Simulation summary

uncovered, distorted (100) face of TaN in its cubic phase, surface Ta atom (bonded to 5 N, and to O of the adsorbate; 0.6 Å below the adsorbate-free surface's top heavy atom; one of 2 alike) beside reacted EtCOOH (split into C3H5O2 (on Ta) and H (on Ta)), adsorbed at an areal density of 0.65/nm² by r2SCAN+rVV10 (remark: the thin slab distorts; the surface is metastable, as it has a lower form; other products may be lower) -> smallest bonded Ta–N distance 2.20 Å, longest Ta–N bond length 2.35 Å, bond length between surface Ta and adsorbate O 2.11 Å